First-principles data

vdW-DF3-opt1 predicts that GeSc$_2$HfO$_6$ (#187) has a density of states within about 0.2 eV of the Fermi level of 0.170 states/eV per atom.
OFR2 predicts that orthorhombic VCaO$_3$ (#62) has a density of states within about 0.4 eV of the Fermi level of 0.403 states/eV per atom.